Calculated properties

half-Heusler TiCoSn was studied in vdW-DF3-opt2, where its Ti spin magnetic moment ms equals 0.00 μB and its Co spin magnetic moment ms equals 0.00 μB.
Within LDA, eta-carbide-type Ti4Ni2O is found to have a Ti spin magnetic moment ms of 0.00 μB and a Ni spin magnetic moment ms of 0.00 μB.
Within LAK, Ti5Ge3 (P63/mcm) is found to have a Ti spin magnetic moment ms of 0.00 μB.
Ti4O7 (P-1) was studied in vdW-DF3-opt2, where its Ti spin magnetic moment ms equals 0.23 μB.
B19 TiPd was studied in PBEsol, where its Ti spin magnetic moment ms equals 0.00 μB.
C14 TiCr2 (P63/mmc) was studied in PBE0, where its Ti spin magnetic moment ms equals 0.42 μB and its Cr spin magnetic moment ms equals 2.18 μB.
Within HSE06, B19 TiPt (#51) is found to have a Ti spin magnetic moment ms of 0.43 μB.
Na2Ti2Sb2O (#139) was studied in vdW-DF3-opt2, where its Ti spin magnetic moment ms equals 0.00 μB.